NaCl-type MgSe(100)
functional: r²SCAN
surface energy: 0.4 J/m2

orthorhombic Al1 Gd3 S6(021) (Cmc2_1)
functional: r²SCAN
surface energy: 0.7 J/m2

orthorhombic Co1 Ge2 Sm1(170) (Cmcm)
functional: r²SCAN
surface energy: 1.1 J/m2

tetragonal Bi1 Cu2 O4(110) (I4_1/a)
functional: PBEsol
surface energy: 0.9 J/m2